| Crystal | Space group | Theory | Computed direct gap Eg,dir [eV] |
|---|---|---|---|
| trilithium niobate | P2/c, monoclinic | DFT (r2SCAN) | 4.462 |
| BiAlCl6 | R-3, rhombohedral | RS-DDH | 4.978 |